First-principles data

r²SCAN molecular dynamics gives the recoil ejection of MoF from the surface of initially clean Mo(100) with 7.6 F atoms added per nm² (MoF kicked as a unit along the outward surface normal, shared ligands included, bound by 8 Mo-Mo and 1 F-Mo bonds, Mo 1.60 Å below the topmost atom, 0.79 nm² supercell, T = 0 K, one 7.767 eV recoil trajectory) a largest slab-atom displacement at the moment the ejected MoF comes clear of 0.22 Å.

r²SCAN molecular dynamics predicts that the recoil ejection of HfF4 from the surface of fluorinated monoclinic HfO2 (001) bearing 7.6 bridge-bonded F/nm², then modified by 0.9/nm² substitutions of 2 F for an O (one trajectory at a recoil energy of 12.74 eV, collective outward-normal kick to HfF4 including bridging ligands, 3 Hf-O and 3 F-Hf surface bonds, Hf 1.70 Å below the highest atom, 1.06 nm² cell, 0 K) (remark: may be off, as the trajectory didn't conserve energy well) has a largest slab-atom displacement at the moment the ejected HfF4 comes clear of 0.75 Å.

r²SCAN molecular dynamics gives the recoil ejection of SiH from the surface of initially bare Si(100), with buckled dimers (p(2×2)), then modified (added H: 1.7 per nm²) (kick along the outward normal to the group SiH as a whole, which has 3 Si-Si bonds to the surface and whose Si lies 1.38 Å below the highest atom, 1.18 nm² cell at 0 K, one trajectory after a recoil of 9.505 eV) a largest slab-atom displacement at the moment the ejected SiH comes clear of 1.16 Å.

r²SCAN molecular dynamics predicts that the recoil ejection of SiF2 from the surface of initially bare β-Si3N4(10-10), then modified (added HF: 6.8 per nm²) (kick along the outward normal to the group SiF2 as a whole, which has 2 Si-N bonds to the surface and whose Si lies 2.26 Å below the highest atom, 1.32 nm² cell at 0 K, one trajectory after a recoil of 13.9 eV) has a largest slab-atom displacement at the moment the ejected SiF2 comes clear of 0.45 Å.